Computed values

| crystal | case | method | remark | effective correlation energy U_eff [eV] |
|---|---|---|---|---|
| O_i in amorphous InGaZnO₄ with a low mass density of 5.53 g/cm³ | avg. over sites | HSE06 (relaxed in HSE06) | a learned potential made the glass; not checked against measurements, and a related check on crystals missed | -0.59 |